Calculated properties

crystal & system & theory & remark & result \\
\hline
methylated a-SiO2 slab modeling SiOCH, bearing 2.8 Si-CH3 groups and 1.4 OH groups per nm² & bis(ethylcyclopentadienyl)ruthenium adsorbed, in-plane cell area 1.45 nm² & r²SCAN+rVV10 & one patch of a glass that a learned potential made; the slab may have a lower form & d(C_ads–H_surf), shortest 2.10 Å; net QTAIM (Bader) charge of the adsorbed species 0.03 e \\
a-Si3N4 slab terminated by NH2 (4.3 nm⁻²) and NH (4.3 nm⁻²) & 3-hexyne adsorbed, in-plane cell area 1.16 nm² & r²SCAN+rVV10 & one patch of a glass that a learned potential made; the slab has a lower form & d(C_ads–H_surf), shortest 2.40 Å; net QTAIM (Bader) charge of the adsorbed species 0.00 e \\
amorphous TiO2 with 4.1 OH per nm² & bis(ethylcyclopentadienyl)ruthenium adsorbed on a full inhibitor layer of acetylacetone (enol) (bound by Hacac + OH* → C5H7O2* + H2O; 2.0 per nm²), less one molecule per cell,, 1.46 nm² cell & r²SCAN+rVV10 & one patch of a glass that a learned potential made & d(C_ads–H_surf), shortest 2.37 Å; Δz of the precursor's Ru from the undisturbed layer's top heavy atom, positive above it -0.1 Å; net QTAIM (Bader) charge of the adsorbed species 0.03 e \\
amorphous Ta2O5 surface with an OH density of 4.7 nm⁻² & tricarbonyl(trimethylenemethane)ruthenium adsorbed on a full inhibitor layer of trimethoxy(propyl)silane (bound by Si(nPr)(OMe)3 + H* → SiC5H13O2* + CH4O; 1.6 per nm²), less one molecule per cell,, in-plane cell area 1.27 nm² & r²SCAN+rVV10 & one patch of a glass that a learned potential made; the slab has a lower form & d(C_ads–H_surf), shortest 2.29 Å; Δz of the precursor's Ru from the undisturbed layer's top heavy atom, positive above it 2.0 Å; net QTAIM (Bader) charge of the adsorbed species 0.03 e \\
hydrogen-terminated 4H-SiC(0001) surface with one H bonded to each topmost Si & aniline adsorbed, in-plane cell area 0.98 nm² & r²SCAN+rVV10 & on the hexagonally stacked one of this polytype's two terraces & d(C_ads–H_surf), shortest 2.81 Å; net QTAIM (Bader) charge of the adsorbed species 0.01 e \\
OH-terminated a-WO3 (4.1 OH/nm²) as a model for tungsten native oxide & dimethylbis(methylcyclopentadienyl)hafnium adsorbed, in-plane cell area 1.46 nm² & r²SCAN+rVV10 & one patch of a glass that a learned potential made & d(C_ads–H_surf), shortest 2.30 Å; net QTAIM (Bader) charge of the adsorbed species 0.08 e \\
amorphous HfO2 surface with an OH density of 6.7 nm⁻² & bis(cyclopentadienyl)dimethylhafnium adsorbed on a full inhibitor layer of bis(dimethylamino)dimethylsilane (bound by SiMe2(NMe2)2 + H* → SiC4H12N* + C2H7N; 1.7 per nm²), less one molecule per cell,, in-plane cell area 1.19 nm² & r²SCAN+rVV10 & one patch of a glass that a learned potential made & d(C_ads–H_surf), shortest 2.25 Å; Δz of the precursor's Hf from the undisturbed layer's top heavy atom, positive above it -1.1 Å; net QTAIM (Bader) charge of the adsorbed species 0.00 e \\